Calculated properties

Task: estimate the HSE06 ΔSCF result for a Hf atom (bonded to 5 O at 1.95 to 2.16 Å and 1 H at 2.04 Å; bonded to the added H; 0.6 Å into the amorphous HfO2 from the interface) at an O vacancy with added H (charge -1; 1.5 Å into the amorphous HfO2 from the interface) in a stack of amorphous HfO$_{2}$ film on amorphous SiO$_{2}$ (remark: atoms' shifts narrowly missed their lab check; one small model of the interface; the frozen core made Hf's shifts 21% too large in test molecules).
Answer: Hf 4f chemical shift from the average binding energy in the bulk-like region of the amorphous HfO$_{2}$ in the absence of the defect -0.23 eV